Simulation summary

* In7GaSe6S2 (P1), neutral Se vacancy (site 3 of 6), 32-atom cell, from the pure elements: r2SCAN+rVV10 defect formation enthalpy ΔH_f 2.50 eV
* In2AlTe4 (No. 121), neutral Te vacancy, 28-atom cell, from the pure elements: optB88-vdW defect formation enthalpy ΔH_f 0.78 eV